Calculated properties

| formula | symmetry | system | theory | remark | result | experiment |
|---|---|---|---|---|---|---|
| AgInTe2 (silver indium telluride) | I-42d, no. 122 | - | DFT-PBE | doubtful: the gap is so narrow that the bands may be crossed or inverted | theoretical smallest direct gap 0.052 eV | smallest direct gap = 1.12 eV (300 K, absorption) |
| MgCdSTe | R3m | - | DFT (LDA) | - | volume 28 Å³ per atom | - |
| rock-salt barium sulfide(1 1 0) slab | - | film 17.8 angstroms in thickness | WC | doubtful: it includes the strain energy of another functional's geometry | surface energy 0.7 J/m² | - |
| NbAs (niobium arsenide) | I41md, no. 109 | (1 0 0) surface, film 3.4 angstroms in thickness | SCAN | doubtful: it includes the strain energy of another functional's geometry | surface energy 1.8 J/m² | - |
| HfZr2Se6 | R-3, no. 148 | ultrathin sheet, 4 layers thick | DFT-PBE | - | ionization energy 5.7 eV | - |
| Sb2S3 (antimony trisulfide) | R-3m, no. 166 | ultrathin sheet, 3 layers thick | PBE+D3(BJ) | - | cleavage energy 0.4 J/m² | - |
| ordered Si0.5Sn0.5 | P63mc, no. 186 | - | SevenNet-l3i5 (machine-learned potential) | - | volume 28 Å³ per atom | - |
| TiNbRu2(1 1 0) slab | P4/mmm, no. 123 | film 4.3 angstroms in thickness | revPBE | doubtful: it includes the strain energy of another functional's geometry | surface energy 2.0 J/m² | - |
| epsilon-indium monoselenide | - | neutral V_In (site 1 of 2), 32 atoms per supercell | PBE+D3(BJ) | doubtful: the moment doesn't fit the electron count, so bands are partly filled on this k-mesh | theoretical gap between filled and empty levels 0.000 eV | - |
| PbCdS2(1 0 0) slab | Pmn21, no. 31 | film 3.9 angstroms in thickness | DFT-PBEsol | - | ionization energy 5.2 eV | - |
| CsBSe3(0 0 1) slab | P21/c, no. 14 | film 6.1 angstroms in thickness | DFT-PBE | - | ionization energy 4.5 eV | - |
| CuSnO2 | P4mm, no. 99 | ultrathin sheet, 2 layers thick | DFT (LDA) | doubtful | density of states within about 0.2 eV of the Fermi level 0.453 states/eV per atom | - |
| ordered Sc0.8In0.2N(1 0 0) slab | C2/m, no. 12 | film 13.8 angstroms in thickness | DFT-PBEsol | - | mean distance to the nearest neighbour 2.119 Å; distance between the film's outermost nuclei 12.45 Å; shortest distance between two atoms 1.992 Å | - |
| FeCo8Se3S5 | I4mm, no. 107 | - | DFT-PBE | doubtful: it includes the strain energy of another functional's geometry | energy of mixing from FeCo8S8 and FeCo8Se8 in the Fm-3m structure 33.17 meV/atom | - |
| orthorhombic CsAgCl2(0 0 1) slab | - | film 8.7 angstroms in thickness | DFT-PBE | - | surface energy 0.1 J/m² | - |
| GaAlAsSb | R3m | (11-20) surface, 4.2 Å film | DFT-PBEsol | - | theoretical band gap 1.4 eV | - |
| Cd2P3I | C2/c, no. 15 | - | PET-OMAD-S (machine-learned potential) | - | formation energy -0.3 eV per atom | - |
| chalcopyrite cadmium tin arsenide(1 1 0) slab | - | film 6.5 angstroms in thickness | DFT-r2SCAN | - | surface energy 0.6 J/m² | - |
| PdPTe | Cm | (010) surface, 3.6 Å film | DFT (LDA) | - | theoretical band gap 0.0 eV | - |
| ordered CdSe0.5Te0.5(11-20) slab | R3m, no. 160 | film 9.1 angstroms in thickness | DFT-PBE | - | surface energy 0.2 J/m² | - |
| AlBAsSb | R3m | - | DFT-PBE | - | lattice constant a 3.883 Å; lattice constant c 19.46 Å; density 4.595 g/cm³; mean distance to the nearest neighbour 2.250 Å; shortest distance between two atoms 2.104 Å | - |
| LaIrSi3 | I4mm, no. 107 | - | DFT-PBEsol | - | density of states within about 0.4 eV of the Fermi level 0.319 states/eV per atom | - |
| Heusler VFe2Al | - | Zn_Fe, on 1 of 16 sublattice sites | DFT-r2SCAN | - | substitution energy 1.1 eV | - |
| TaVC(11-20) slab | P3m1, no. 156 | film 6.0 angstroms in thickness | WC | doubtful: it includes the strain energy of another functional's geometry | surface energy 3.8 J/m² | - |